DFT results

crystal	functional	remark	hole barrier from the lower sheet into the upper [eV]
2D heterostructure Bi2Te3/Sb2Te2Se	r²SCAN+rVV10 with HSE06 band edges	unreliable, as it has next to no gap; this method failed a lab check: barrier for holes	0.386
2D heterostructure BiBrTe/MoSi2N4	r²SCAN+rVV10 with HSE06 band edges	this method failed a lab check: barrier for holes	-0.162
2D heterostructure BiTeI/MoSe2	r²SCAN+rVV10 with HSE06 band edges	this method failed a lab check: barrier for holes	0.668
2D heterostructure Bi2Te2Se/SnS	r²SCAN+rVV10 with HSE06 band edges	unreliable, as it has next to no gap; this method failed a lab check: barrier for holes	0.419
2D heterostructure GaS/BiTeBr	r²SCAN+rVV10 with HSE06 band edges	this method failed a lab check: barrier for holes	-0.092
2D heterostructure BiTeCl/WTe2	r²SCAN+rVV10 with HSE06 band edges	unreliable, as it has next to no gap; this method failed a lab check: barrier for holes	2.382
2D heterostructure MoxW1−xSe2 (x = 0.5)/BiITe	r²SCAN+rVV10 with HSE06 band edges	this method failed a lab check: barrier for holes	-0.269
GeBi2Te4 on SnS	r²SCAN+rVV10 with HSE06 band edges	this method failed a lab check: barrier for holes	0.118
BiBrTe on arsenene	r²SCAN+rVV10 with HSE06 band edges	this method failed a lab check: barrier for holes	0.169
2D heterostructure HfSe2/BiTeI	r²SCAN+rVV10 with HSE06 band edges	this method failed a lab check: barrier for holes	-0.420